First-principles data

Within DFT (PBEsol), barium scandium gold telluride (BaScAuTe₃) (Cmcm) ((001) plane strained biaxially by -1.6%) is found to have a cell volume per atom of 28.4 Å^3/atom.

Within DFT (PBEsol), FeRh₄AuGa₂ intermetallic (P4/mmm) ((001) plane strained biaxially by +3%) is found to have a cell volume per atom of 13.9 Å^3/atom.

vanadium tungsten chromium nitride (V₄WCr₃N₄) (Amm2) was studied in MACE-MPA-0 (machine-learned potential), where its cell volume per atom equals 10.2 Å^3/atom.

Within DFT (PBE), LaNiBC (P4₁) is found to have a cell volume per atom of 14.5 Å^3/atom.

Al₆Se₅S (P3m1) ((0001) plane strained biaxially by -3%) was studied in r²SCAN+D3(BJ), where its cell volume per atom equals 23.2 Å^3/atom.

strontium cadmium copper oxide (SrCdCu₄O₆) (Pmm2) was studied in SevenNet-0 (machine-learned potential), where its cell volume per atom equals 13.1 Å^3/atom.

Nb₁₂AlSi₅C₆ (P6̄2m) was studied in r2SCAN meta-GGA, where its cell volume per atom equals 14.0 Å^3/atom.

Within SCAN+rVV10, Co₃Cu₅ intermetallic (P4/mmm) is found to have a cell volume per atom of 11.0 Å^3/atom.